DFT results

Task: estimate the r2SCAN+rVV10 result for B-substituted wurtzite AlN (4.17% cation-site substitution) ((0001) film, biaxial strain ε = +3%, one quasi-random cation arrangement in an Al₄₆B₂N₄₈ cell) (remark: not checked against measurements).
Answer: v_L along c at constant D 10.56 km/s

Q: What does rev-vdW-DF2//r2SCAN+rVV10 give for the reaction Mo(C6H6)* + H2 → Mo(H2)* + C6H6 (with the co-reactant's H-H bond parted) on amorphous Si3N4 with 4.3 NH2 and 4.3 NH per nm², carrying the product of Mo(C6H6)2 → Mo(C6H6)* + C6H6 (1.16 nm² surface unit cell) (remark: not checked against measurements; a higher saddle may lie on the way; a lower path may exist; a structure isn't fully relaxed; its edge-sharing tetrahedra may be unusually reactive; its electronic state is in doubt; one patch of a glass that a learned potential made; the precursor's own reaction is doubtful; the products lie above the transition state; the saddle may be that of another motion; the slab has a lower form)?
A: The energy of the transition state with respect to the separated reactants is 1.90 eV.

Task: estimate the r2SCAN+rVV10 result for the reaction Br* + H* → HBr(g) (recombinative desorption) at an atom of a step's edge and a top atom bonded to it (C-Br and Si-H) on otherwise H-covered 4H-SiC(0001) with bilayer steps (2.62 nm² cell).
Answer: zero-point energy correction to the reaction energy to the separated products -0.10 eV

Task: estimate the optB88-vdW//rev-vdW-DF2 result for the transfer of one hydrogen atom from adsorbed Mo(NH₃)Br to the Mo/N-terminated β-Mo₂N(001) surface to leave adsorbed Mo(NH₂)Br (remark: this method puts whole depositions too far uphill; the program warned about an electronic state).
Answer: ΔE_r (each adsorbed species calculated separately) -0.99 eV

Q: What does r2SCAN+rVV10 give for TiO₂ (brookite, 5 Ge in place of Ti per 8 f.u. cell) (single SQS, zero stress, space group P1) (remark: not checked against measurements; the brookite cell's phonons weren't tested)?
A: The mean germanium–ligand distance is 1.892 Å, the effective co-ordination number of germanium is 6, the mean titanium–ligand distance is 1.942 Å and the effective co-ordination number of titanium is 5.9.

Q: What does LAK ΔSCF on r2SCAN geometries give for an In atom (with a share of the trapped electrons; neighbours O at 2.10, 2.14, 2.20 and 2.43 Å; nearest metal Zn at 2.76 Å; 3.35 Å from the defect) at an O vacancy holding one H (charge -1; as H on metal; the missing O was bonded to 1 In, 1 Ga and 2 Zn; nearest metals Zn at 1.9 Å, Zn at 1.9 Å, In at 2.5 Å, Ga at 2.9 Å and In at 3.4 Å) in amorphous In-Ga-Zn-O (In:Ga:Zn = 1:1:2) (remark: not checked against measurements; a learned potential made the glass; it may ionize in a larger cell; metals trap two of the electrons, and in HSE06 such forms are almost never as stable as charge +1; includes a lasting rearrangement of the glass; without the cell's charged background, about 0.2 eV higher per unit of positive charge)?
A: The XPS chemical shift ΔE_b of the In 3d level relative to its mean in the defect-free film is -0.59 eV.

Task: estimate the rev-vdW-DF2 on r2SCAN+rVV10 geometries result for one Rh atom on free-standing pristine monolayer GaS (remark: not checked against measurements; may not be converged).
Answer: barrier to cross the sheet from its most stable binding site 2.36 eV

Task: estimate the r2SCAN-D4//ωB97X-D3(BJ) result for gaseous ZnH(hmds) (name: (bis(trimethylsilyl)amido)hydridozinc) (remark: not checked against measurements; the ion is at best metastable).
Answer: adiabatic electron affinity 0.07 eV and negative-ion vertical detachment energy 1.25 eV

Task: estimate the HSE06 at r2SCAN's lattice result for an O-on-N substitution in alpha-GaN (charge +1, C3v symmetry, local vibrational mode: the 2nd highest of 2, in a phonon gap) (remark: its lab check passed, but had no case like this).
Answer: harmonic vibrational wavenumber 421 1/cm

Q: What does r2SCAN meta-GGA give for an As_2O≡Ga• centre near the interface of Al₂O₃ on cation-terminated In₀.₅Ga₀.₅As(001) (0.5 Å into the In0.5Ga0.5As from interface 1, the upper cation-terminated (001) face of In0.5Ga0.5As against Al2O3, total charge +1, reaction: Ga-H + H on an anion → bare Ga + H2) (remark: one path at one site in one model; only H's modes are counted, with one too many at the saddle; not checked against measurements)?
A: The vibrational zero-point term in the forward activation barrier for ¹H is -0.096 eV, the zero-point energy of the transition state minus that of the reactant state, with deuterium is -0.068 eV, the zero-point energy correction to the reverse barrier for hydrogen is 0.067 eV, the zero-point contribution to the barrier of the back reaction with deuterium is 0.047 eV, the change in reaction energy due to zero-point energy, for hydrogen is -0.163 eV and the zero-point energy correction to the reaction energy, with deuterium is -0.115 eV.

Task: estimate the r2SCAN meta-GGA result for interstitial H near the pseudomorphic Al₀.₅Ga₀.₅N/GaN(0001) interface (5.3 Å into GaN, measured from its Ga-face (0001) junction with Al₀.₅Ga₀.₅N (interface 1), N coordination 1 at defect charge +1, Ga coordination 3 at defect charge -1) (remark: one site in one model; the same calculation in HSE06 missed its lab check).
Answer: effective correlation energy U_eff at charge state 0 -1.59 eV

Task: estimate the rev-vdW-DF2 result for the reaction MoO2* → MoO* + O* on Mo(321) precovered with 16.2 Si per nm² (1.11 nm² cell) (remark: the barrier may be far too high, as the path may not begin at the reactant's lowest pose; the saddle has no imaginary mode on a rigid slab).
Answer: stretched Mo-O bond length in the TS geometry (bond breaking) 2.82 Å, total net Bader charge of the adsorbed species in the TS geometry -1.30 e and ZPE correction to E_a,fwd -0.02 eV